First-principles data

[LDA] Na2SrPbCl6 (space group R3), neutral H interstitial, 40-atom cell: net spin magnetic moment per cell = 1 Bohr magnetons, highest spin magnetic moment among all atomic sites = 0.485 Bohr magnetons